DFT results

PET-OMat-S+D3(BJ) (machine-learned potential) predicts that coesite (silica) (-0.5% biaxial strain in the (010) plane) has a ΔE vs. the undeformed cell of 0.415 meV atom⁻¹ and a half-trace of the in-plane stress tensor (compression negative) of -1.183 GPa.

PET-OMAD-S (machine-learned potential) predicts that HgSbAs [P3m1] has a lowest zone-centre optic mode frequency (negative when imaginary) of 68.45 1/cm.

r2SCAN gives LaIrZn [P-6m2] (+0.8% uniaxial strain along [1-100]) an electronic DOS in a window of about ±0.2 eV centered on the Fermi energy of 0.452 states/eV per atom, a ⟨v_F⟩ of 4.398 10⁵ m/s, a ΔE vs. the undeformed cell of 0.024 meV atom⁻¹ and a uniaxial stress (tension positive) of -0.052 GPa.

PBEsol predicts that Ga2Al3P2Sb3 [R3m] (remark: without LO-TO splitting) has a highest Γ-point phonon frequency of 374 1/cm.